DFT results

r2SCAN ΔSCF on r2SCAN+rVV10 geometries run on CH3-functionalized a-SiO2 with 4.1 Si-CH3 sites per nm², C atom (in a molecule with no bond to the surface; bonded to 3 H and S) of intact adsorbed MeSO3H, at a coverage of 0.69/nm² (remark: its lab check passed, but had no case like this; one small patch, and a learned potential made the glass) finished: C 1s BE (vs. E_vac of the adsorbate-free surface, one-point calibration to experiment) = 290.19 eV